When Rb2InBiI6 (R3) (P = 2 GPa) is calculated with PET-OMAD-S (machine-learned potential) (remark: doubtful; without LO-TO splitting), the highest-frequency Γ mode without LO–TO splitting is 126 cm-1. We ran DFT-HSE06 on SnSi2CGe2 (I-4m2) and found that its heat of formation is 0.5 eV/atom. When Ag5Sn (P-62m) (-2% (0001) biaxial strain) is calculated with DFT-r2SCAN (remark: without LO-TO splitting), the highest-frequency Γ mode without LO–TO splitting is 154 cm-1. We ran DFT-PBEsol on Rb2MgI3Cl (Immm) (remark: without LO-TO splitting) and found that its highest-frequency Γ mode without LO–TO splitting is 264 cm-1.